We ran r2SCAN+rVV10 on the reaction La-O + H2O → La-OH + H-O of one molecule with one La-O bond in amorphous La₂O₃ network (one typical site: 2.34 Å bond, attacked La with 7 O neighbors, leaving O with 4 La neighbors, angles to the bond 96°, 102° and 102°) (remark: this method missed its lab check on reaction energies; a learned potential made the glass; other bonds change too; the search is unsure in glasses with a metal; the attacked bond doesn't fully break; the search may have missed a lower form) and found that its free energy of reaction (each gas at 1 bar, 25 °C) is 0.03 eV, its free energy of reaction (each gas at 1 bar, 400 °C) is 0.70 eV and its free energy of reaction (each gas at 1 bar, 900 °C) is 1.54 eV.
We ran r2SCAN+rVV10 on the reaction La-O + H2S → La-SH + H-O of one molecule with one La-O bond in amorphous La₂Si₂O₇ network (at one representative 2.43 Å La–O bond, attacked La coordinated by 6 O, leaving O by 1 Si and 2 La at 116° and 136° to that bond) (remark: this method missed its lab check on reaction energies; a learned potential made the glass; other bonds change too; the search is unsure in glasses with a metal; the attacked bond doesn't fully break) and found that its free energy of reaction (each gas at 1 bar, 25 °C) is 1.83 eV, its free energy of reaction (each gas at 1 bar, 400 °C) is 2.48 eV and its free energy of reaction (each gas at 1 bar, 900 °C) is 3.29 eV.